Simulation summary

r²SCAN+rVV10 with HSE06 band edges run on P21/c NdCuS2(001) on I-42d CuGaS2(101) (remark: 4f levels left out) finished: hole barrier from the film into the substrate = -0.531 eV, electron barrier from the substrate into the film = -0.644 eV